substitutional magnesium at the Hf site in the 180° polarization domain wall lying on (010) in Pca2_1 Hf0.5Zr0.5O2, wall propagation with O ions staying in their original cation tetrahedra, tetragonal pattern conserved, in-register polar layers, layer-by-layer cation alternation along the c axis, defect in charge state -2 at (0, 0, 0) of the nonpolar parent phase's cell, 1 defect per 53 Å² of domain wall by LDA on r2SCAN+rVV10 geometries (remark: not checked against measurements) -> pristine-wall migration barrier for the same area of wall 0.080 eV
Hf-for-Nb substitution at a (11-20)-plane 180° domain wall in the R3c phase of LiNbO3, Y-wall geometry, charge state -1, defect at (0.5, 0.5, 0.5) in the paraelectric parent's rhombohedral setting, one defect per 82 Å² of wall area by r2SCAN+rVV10 (remark: not checked against measurements) -> pristine-wall migration barrier for the same area of wall 0.212 eV
Ta in place of Hf at the 180° domain wall on (010) in polar orthorhombic (Pca21) Hf0.5Zr0.5O2, with the tetragonal pattern kept and the polar layers in register, cations ordered in planes that alternate along c, charge +1, defect at (0, 0, 0) of the non-polar parent's cell, one defect per 53 Å² of wall, wall moving with oxygen staying in its cation tetrahedron by LDA on r2SCAN+rVV10 geometries (remark: not checked against measurements) -> pristine-wall migration barrier for the same area of wall 0.080 eV
a proton bound to O at the 180° domain wall on (010) in polar orthorhombic (Pca21) ZrO2, with the tetragonal pattern reversed and the polar layers in register, which is locally Pbca, charge +1, defect at (0.25, 0.75, 0.25) of the non-polar parent's cell, 3-fold O site, one defect per 54 Å² of wall, wall moving with oxygen crossing the cation plane by r2SCAN+rVV10 (remark: not checked against measurements) -> pristine-wall migration barrier for the same area of wall 0.656 eV
iron–oxygen vacancy pair (Fe on the Ti site) located at the 180° (100) domain boundary in tetragonal PbTiO3, a and b fixed to the SrTiO3 lattice, charge state +1, defect pair at (0.5, 0.5, 0.5) and (0.5, 0, 0.5) in the nonpolar parent cell, wall area 65 Å² per pair, wall kept planar during motion by r2SCAN on r2SCAN+rVV10 geometries (remark: not checked against measurements) -> pristine-wall migration barrier for the same area of wall 0.330 eV
substitutional lanthanum at the Hf site in the 180° polarization domain wall lying on (110) in Pca2_1 Hf0.5Zr0.5O2, with the tetragonal pattern reversed and the polar layers in register, cations ordered in planes that alternate along c, charge -1, defect at (0.5, 0.5, 0) of the non-polar parent's cell, one defect per 74 Å² of wall, wall moving with oxygen crossing the cation plane by r2SCAN+rVV10 (remark: not checked against measurements; depends on the cell's width) -> pristine-wall migration barrier for the same area of wall 0.245 eV
La substituting for Hf paired with an O vacancy at the 180° domain wall on (100) in polar orthorhombic (Pca2₁) HfO2, with the tetragonal pattern reversed and the polar layers in register, charge +1, defect at (0, 0, 0) and (-0.25, -0.25, -0.25) of the non-polar parent's cell, 3-fold O site, one defect per 51 Å² of wall, wall moving with oxygen crossing the cation plane by PBEsol on r2SCAN+rVV10 geometries (remark: not checked against measurements) -> pristine-wall migration barrier for the same area of wall 0.103 eV
S-for-N substitution at the (10-10) 180° domain wall of wurtzite-structure AlN, zigzag IDB* wall, defect charge q = +1, A_wall = 93 Å² per defect, flat-wall switching path by HSE06 on r2SCAN+rVV10 geometries (remark: not checked against measurements) -> pristine-wall migration barrier for the same area of wall 3.071 eV